compound & space group & case & theory & result \\
\hline
Pb₅SnSe₆ & P3̄m1 & +1% axial strain in the [0001] direction & PET-OMAD-S (machine-learned potential) & energy relative to the unstrained structure 0.275 meV/atom; applied uniaxial stress (σ > 0 for tension) 0.304 GPa \\
NbNi & Pmma & -1.2% axial strain in the [001] direction & DFT-r2SCAN & a 4.389 Å; lattice parameter b 2.710 Å; cell length c 4.706 Å; density 8.995 g/cm³; average nearest-neighbor distance 2.605 Å; distance from nickel to the closest atom in its first coordination shell 2.605 Å \\